orthorhombic LaRh(010) covered by tetragonal CuAl2(110) was studied in r2SCAN+rVV10, where its interface separation energy equals 2.29 J/m^2, its d_min (film–substrate) equals 2.55 Å and its contact potential equals 1.52 eV. Within r2SCAN+rVV10, F-43m ZnS(110) on Fddd Sc2S3(001) is found to have an interface separation energy of 1.21 J/m^2, a d_min (film–substrate) of 2.32 Å and an interface dipole Δ of 0.603 eV. I41/amd ScVO4(100) on R-3c In5Cl9(10-11) was studied in r2SCAN+rVV10, where its interface separation energy equals 0.296 J/m^2, its d_min (film–substrate) equals 2.14 Å and its interface dipole Δ equals -0.589 eV. P63/mmc Dy(10-10) on P21/c La2Si2O7(001) was studied in r2SCAN+rVV10 (remark: this method failed a lab check: work of separation), where its interface separation energy equals 1.57 J/m^2.